Crystal & Symmetry & Case & Functional & Remark & Surface energy σ [J/m^2] \\
\hline
(11-20) Ti6Ta2Mo surface & P-3 & 7.8 Å thick layer & EAM (force field) & doubtful & 1.59 \\
(010) GaAlAsSb surface & Pmm2 & 18.8 Å thick layer & rVV10 & doubtful: it includes the strain energy of another functional's geometry & 0.70 \\
La3PdSn3Ge2 & P-62m & (10-10) surface, 6.6 Å film & GGA-PBEsol & - & 0.78 \\
(010) Ti2TaRu3 surface & Cmmm & 6.5 Å thick layer & GGA-PBEsol & - & 2.66 \\
MoPtPdNi & P4mm & (110) surface, 3.8 Å film & r²SCAN+rVV10 & - & 2.62 \\
(101) scheelite-type LuVO4 surface & I41/a & 13.5 Å thick layer & AM05 & doubtful: it includes the strain energy of another functional's geometry & 0.99 \\
(010) MgAuBiTe3 surface & P21/m & 8.8 Å thick layer & GGA-PBEsol & - & 0.20 \\
(11-20) AuGaS2 surface & R-3m & 7.2 Å thick layer & r²SCAN+D3(BJ) & - & 0.36 \\